Computed values

Q: What does HSE06@PBE give for Cs2CdSnBr2Cl4 [I4/mmm]?
A: The calculated minimum vertical band gap is 3.122 eV.

Task: estimate the DFT-r2SCAN result for Mo2TiHfC4 [C2/m, No. 12].
Answer: length of lattice vector a 10.39 Å, b-axis length 3.094 Å, c-axis lattice parameter 5.436 Å, ρ 8.985 g/cm3, avg. NN distance r_NN 2.153 Å and lattice parameter β (conventional cell) 99.50 °